Calculations on a Ga atom (bonded to 4 O; to 5 O without the defect; 3.41 Å from the defect) at interstitial H (charge -1; as H on metal; nearest metals Zn at 1.6 Å, In at 1.8 Å, In at 3.4 Å, In at 3.4 Å and Zn at 3.4 Å) in amorphous InGaZnO4 (cooled at 3 K/ps) with LAK on r²SCAN geometries (remark: such values missed their lab check; a learned potential made the glass; usually not the lowest form at this charge; includes a lasting rearrangement of the glass) yield a quadrupole interaction constant C_Q of the ⁷¹Ga nucleus of 19.5 MHz.